When VCu$_{2}$SeS$_{3}$ (Cm, #8) is calculated with vdW-DF (remark: doubtful: it includes the strain energy of another functional's geometry), the Cu$_{2}$VS$_{4}$–Cu$_{2}$VSe$_{4}$ mixing energy (P$\bar{4}$2m endmembers as reference) is -2.239 meV per atom.